DFT results

Crystal; Theory; Debye temperature ΘD from the average sound velocity [K]
anti-K2NiF4-type Sr4Sb2O; DFT (PBEsol); 263.6